With HSE06-D3//r2SCAN+rVV10, we obtain for AlCl3 on freestanding 1L-MoSe2 (coverage 0.66 per nm², intact) (remark: not checked against measurements; counts from the monomer, though the vapour can be largely dimers) an adsorption energy E_ads (negative = exothermic) of -1.15 eV.